DFT (r2SCAN) run on α-quartz GeO2 (space group P3121), F on O's site, net spin 1 μB at charge 0 and 0 μB at charge -1, in a metastable form at charge 0 (remark: one charge is never the lowest (negative U); it has rearranged away from the named sites; one vibration describes it poorly; such values missed their lab check) finished: Huang-Rhys parameter for charge state 0, from the relaxed geometry of charge state -1 = 110, ħω_eff, charge state q = 0, along the 0/-1 configuration coordinate = 16 meV, ħω_eff, charge state q = -1, along the 0/-1 configuration coordinate = 25 meV, PL band width W(0 K) for hole capture by the -1 state = 0.45 eV
r2SCAN+rVV10//rev-vdW-DF2 run on elementary step CH₃CH₂I* → CH₃CHI* + H* on I-covered Rh(111) with 5.0 preadsorbed I atoms per nm², 1.01 nm² cell (remark: the same calculation in rev-vdW-DF2 missed its lab check on clean surfaces' barriers; the slab's lower magnetic state isn't used; the clean surface's value is doubtful) finished: transition-state energy relative to that on the clean surface, both referenced to the gas phase = 1.59 eV
optB88-vdW//rev-vdW-DF2 run on I-loss step CH₃I* → CH₃* + I* on the ScSi(010) slab (Sc/Si-terminated, bulk cell edges c < a < b) (remark: the same calculation in rev-vdW-DF2 missed its lab check) finished: activation energy (E_a) relative to the adsorbed reactant state = 0.07 eV, E_TS relative to the gas-phase reactant = -0.89 eV
RPBE run on Si at the Σ13 (510)[001] symmetric tilt grain boundary in fcc Al, one solute atom per 1.22 nm² (remark: the same calculation in r2SCAN missed its lab check) finished: minimum segregation energy over all sites, relative to a substitutional site in bulk Al (negative if bound) = -0.34 eV
PBEsol on HSE06 geometries run on non-crystalline Hf₀.₅Zr₀.₅O₂ layer over a non-crystalline SiO₂ underlayer, O vacancy (charge +2; 2.7 Å into the amorphous Hf0.5Zr0.5O2 from the interface; nearest its centre are O at 1.5 Å, O at 1.7 Å and Zr at 1.8 Å) in a stack (remark: atoms' shifts narrowly missed their lab check; one small model of the interface; includes a wider rearrangement of the stack; atoms move off their sites) finished: initial-state O 1s BE shift due to the defect for the atom with the lower of 2 distinct values 3.3 Å from its center = 0.14 eV, initial-state ΔBE(O 1s) due to the defect (single atom, higher ΔBE of 2 site types 3.3 Å from defect center) = 0.28 eV, initial-state shift in the 3d binding energy of one zirconium atom caused by the defect centered 3.4 Å away = 0.51 eV, initial-state shift in the 4f binding energy of one hafnium atom caused by the defect centered 3.5 Å away = 0.37 eV, initial-state shift in the 1s binding energy of one oxygen atom caused by the defect centered 3.5 Å away = 1.24 eV
hybrid DFT (HSE06) run on monoclinic ZrO₂, nearest-neighbor Cl(O)–Ga(Zr) pair, charge -1, spin 1/2, on the O site with 3 Zr at a mean 2.09 Å, about C1 symmetry, nucleus: Zr with 7 O at 2.05 to 2.30 Å, 3.29 Å from the atom with the most spin (remark: this charge is never the stable one) finished: Voronoi spin population of the atom = 0.039 electrons, s-projected spin magnetization within the atom's PAW sphere = 0.003 electrons, d-projected spin magnetization within the atom's PAW sphere = 0.027 electrons
binary-encounter-Bethe (BEB) theory on G0W0 levels//ωB97X-D3(BJ) run on gaseous ScCp2H, name: bis(cyclopentadienyl)hydridoscandium (remark: not checked against measurements) finished: electron-impact ionisation rate coefficient for Maxwellian electrons at kT = 2 eV = 1.4e-15 m³/s, electron-impact ionisation rate coefficient for Maxwellian electrons at kT = 3 eV = 8.9e-15 m³/s, electron-impact ionisation rate coefficient for Maxwellian electrons at kT = 5 eV = 4.8e-14 m³/s, electron-impact ionisation rate coefficient for Maxwellian electrons at kT = 10 eV = 2.2e-13 m³/s
hybrid DFT (HSE06) run on clausthalite (PbSe), K(Pb) (remark: this method missed its lab check) finished: max. stable charge state q = 0.00 e, lowest thermodynamically stable charge state = -1 e
RPBE//r2SCAN+rVV10 run on β-Si₃N₄(0001) with surface group densities of 6.0 nm⁻² for NH₂ and 6.0 nm⁻² for NH, etch step (*N)SnF3 + HCl(g) → *NH + SnClF3(g) (HCl breaking the last Sn-N back bond; once the site has reacted with 2 HF; Sn in place of the reacting Si atom; the site also has a dative bond to *NH; the site also has a dative bond to *NH2), 1.50 nm² cell (remark: not checked against measurements; a proton is already shared or passed in the adsorbed state) finished: reactant adsorption energy (negative if bound) = -0.40 eV
HSE06 on r2SCAN geometries run on indium gallium oxide (amorphous, 2 In per 1 Ga), O atom (bonded to 3 In and 1 Ga; 3.57 Å from the defect) at two interstitial H from a split H2 (charge 0; as one H on metal and a hydroxyl; the metals nearest to either H are In at 1.7 Å, Ga at 2.5 Å, In at 2.7 Å, In at 2.8 Å and In at 3.0 Å) (remark: such values missed their lab check; a learned potential made the glass) finished: ¹⁷O C_Q = -3.60 MHz
hybrid DFT (HSE06) run on alpha-Al2O3 (space group R-3c), C on O's site next to Y on Al's site, charge +3, spin 1/2, about C1 symmetry, nucleus: C with 2 O at 1.40 to 1.41 Å, 2 Al at 2.19 to 2.27 Å and 1 Y at 2.31 Å, part of the defect and with the most spin finished: carbon-13 contact hyperfine coupling = 117 MHz, ¹³C anisotropic hyperfine parameter b (A∥ = a + 2b) = 71.2 MHz, Voronoi spin population of the atom = 0.616 electrons, s-projected spin magnetization within the atom's PAW sphere = 0.028 electrons, p-orbital spin population in the atom's PAW sphere = 0.359 electrons
rev-vdW-DF2 run on Ni(CH₂CHCH₂)₂* + H* → Ni(CH₂CHCH₂)* + CH₃CHCH₂* step on Si-terminated NiSi₂(111) bearing a H precoverage of 7.8 atoms per nm², 1.15 nm² cell (remark: the barrier may be too low, as DFT didn't follow the whole path; DFT didn't follow the whole path) finished: nickel-carbon distance in the activated complex (bond being broken) = 2.77 Å, length of the forming C-H bond in the transition state = 1.10 Å, magnitude of the TS imaginary frequency with the slab atoms held fixed = 105 1/cm, net Bader charge of the adsorbate at the transition state = -0.91 e, zero-point vibrational energy correction to the forward reaction barrier = 0.06 eV
DD-PBE0 on HSE06 geometries run on Si-I, nearest-neighbor Te(Si)–Zn(Si) pair, charge +1, spin 1/2, about Cs symmetry, nucleus: Si with 4 Si at 2.36 to 2.37 Å, 3.8 Å from the atom with the most spin, mean of 2 alike (remark: probably depends on the cell's size) finished: Voronoi spin population of the atom = 0.025 electrons
rev-vdW-DF2//r2SCAN+rVV10 run on GaAs(110), with one OH on each top Ga and one H on each top As, reaction O-H* + InMe3 → O-InMe2* + CH4 (first ligand exchange), 1.35 nm² cell (remark: not checked against measurements) finished: adsorption energy before reaction (negative if bound) = -0.92 eV, ΔE_rxn from the separated reactants to the separated products = -1.58 eV, reaction energy from separated reactants to adsorbed products, before desorption = -1.74 eV, desorption energy of the volatile product = 0.17 eV
PBEsol ΔSCF on r2SCAN geometries run on zinc-blende GaP (space group F-43m), interstitial H next to interstitial H, charge 0, atom: Ga with 4 P at 2.35 to 2.40 Å, 2.2 Å from the defect (remark: such values missed their lab check, which had only other elements; one k-point can split like atoms by about 0.3 eV) finished: change in gallium 2p binding energy from its perfect-crystal value = 0.01 eV
DD-RSH-CAM run on MgAl2O4 spinel (space group Fd-3m), interstitial Ru (remark: the guest may have taken a host atom's site) finished: minimum Ru–O interatomic distance in charge state +4 = 1.93 Å
ωB97M-V//r2SCAN+rVV10 run on InMe3 adsorbed on Ge(111), with one Cl on each top Ge atom, coverage 0.80 per nm², intact (remark: not checked against measurements) finished: adsorbate binding energy E_b (more negative = stronger binding) = -0.46 eV
harmonic transition-state theory on rev-vdW-DF2 run on the reaction Ni(iPr-dad)2* → Ni(CH3CH(CH3)NCHCHNC(CH3)CH3)(iPr-dad)* + H* on Al-terminated Ni2Al3(10-11), iPr-dad: 1,4-diisopropyl-1,4-diazabutadiene (remark: this method missed its lab check on barriers; a reactant or product has no intact minimum) finished: log10(k_1/s⁻¹), forward step, T = 200 °C = 2.0, log10(k_1/s⁻¹), forward step, T = 300 °C = 3.7, log10(k_1/s⁻¹), forward step, T = 400 °C = 4.9, log10 of the fraction of gas-phase collisions with the surface that lead to reaction at 300 °C = 0.0
rev-vdW-DF2 run on trimethylsilylated amorphous SiO₂ (2.1 OSiMe3 nm⁻², 2.1 OH nm⁻²), band of the antisymmetric Si-O stretch of OH bonded to Si (one mode per cell), 1.5 nm² cell (remark: not checked against measurements; one small patch, and a learned potential made the glass) finished: I_IR per cell (E ⊥ surface) = 4.7 km/mol
DFT (r2SCAN) run on CoSi2 (space group Fm-3m), Y migration by the vacancy mechanism, on Co's site, paired with a vacancy of Co, rich limits set by the pure elements or spontaneous vacancies, ignoring other compounds (remark: this method missed its lab check; diffusion in real samples may be far faster) finished: diffusion activation energy at the equilibrium vacancy concentration under Co-rich conditions = 3.31 eV, diffusion activation energy at the equilibrium vacancy concentration under Si-rich conditions = 2.08 eV
optB88-vdW//rev-vdW-DF2 run on ZrBr₂(ad) + H(ad) → ZrBr(ad) + HBr(ad) on Si-terminated ZrSi₂(021), axes chosen so that c < a < b (remark: this method puts whole depositions too far uphill) finished: energy of reaction with all species adsorbed separately = 2.08 eV
PBEsol ΔSCF on r2SCAN+rVV10 geometries run on fluorinated wurtzite ZnO(101̄0) slab, 11.9 F per nm², Cl atom (in Cl2HSi; bonded to Si; Cl-Si 2.07 Å) of reacted SiHCl3 (split into Cl2HSi (on O) and Cl (on Zn)), coverage 0.75 per nm² (remark: not checked against measurements; the surface is metastable, as it has a lower form; other products may be lower) finished: Cl 2p3/2 BE shift (reference: Cl attached to Si in SiHCl₃ vapor) = 0.19 eV
B2GP-PLYP-D3(BJ)//ωB97X-D3(BJ) run on gas-phase dissociation SbH2(OtBu) → SbH(OtBu) + H (remark: not checked against measurements) finished: energy required to break the bond at T = 0 K = 2.61 eV
PW6B95-D3(BJ)//ωB97X-D3(BJ) run on the reactant complex of the gas-phase abstraction Al(CH3CH(CH3)O)(CH3)2 + Cl → Al(CH3C(CH3)O)(CH3)2 + HCl, doublet (remark: not checked against measurements) finished: H_rel (298 K, separated reactants as zero) = -196.6 kJ/mol